We ran DFT-r2SCAN on In migration by the interstitial mechanism in RuSi [Pm-3m] and found that its In magnetic moment in the lowest-energy configuration is 0 μB, its ΔV_rel (ground state) is 31.9 Å3, its nearest indium-ruthenium separation in the lowest-energy state is 2.65 Å and its nearest indium-silicon separation in the lowest-energy state is 2.75 Å.
When vacancy-assisted In migration in tantalum hemicarbide [P-3m1] (on the Ta sublattice, in a pair with one Ta vacancy) is calculated with DFT-r2SCAN, the In magnetic moment in the lowest-energy configuration is 0 μB, the ΔV_rel (ground state) is 0.8 Å3, the nearest indium-carbon separation in the lowest-energy state is 2.49 Å and the nearest indium-tantalum separation in the lowest-energy state is 2.85 Å.